r²SCAN gives the Ta-Fe-Ni-Sn compound Ta2FeNiSn2 (I-42d, No. 122) a bulk-to-shear modulus ratio of 1.90, a v_l of 5.12 km/s, a transverse elastic wave velocity v_t of 2.85 km/s, an average speed of sound of 3.17 km/s, a Debye temperature θ_D of 364 K and a minimum lattice thermal conductivity of 0.89 W/(m·K). r²SCAN gives Ba2Pt4SnAs3 (barium platinum tin arsenide) (P-4m2, No. 115) an imaginary part of the interband dielectric function at 0.5 eV of 81, an imaginary part of the interband dielectric function at 0.75 eV of 29, an imaginary part of the interband dielectric function at 1 eV of 21, an imaginary part of the interband dielectric function at 1.25 eV of 18, an imaginary part of the interband dielectric function at 1.5 eV of 18 and an imaginary part of the interband dielectric function at 2 eV of 12. r2SCAN+rVV10 predicts that C15H17N3O3S (P-1) has an effective mass of electrons of 13.00 mₑ. r²SCAN gives Ca3RhGe3 (calcium rhodium germanide) (Cmcm, No. 63) a d_NN(Rh–Ge) of 2.55 Å, a Ge–Ge nearest-neighbor distance of 2.63 Å and a d_NN(Ca–Ge) of 3.03 Å.